Formula	Space group	Functional	Result	experiment
Cs4CdBi2	R-3m	r2SCAN meta-GGA	shear elastic modulus 4 GPa; tensile modulus 10 GPa	-
rock salt MgSe	Fm-3m	HSE06 hybrid DFT	computed lowest direct bandgap 3.59 eV; computed Eg^SOC 2.52 eV	MgSe (zinc blende, F-43m): band gap 4.05 eV (300 K); MgSe (zincblende, F-43m): band gap 4.0 eV